Calculated properties

DFT-r2SCAN gives Nb2V5Cu3 (Pmm2, No. 25) an E_f of 0.00 eV/atom.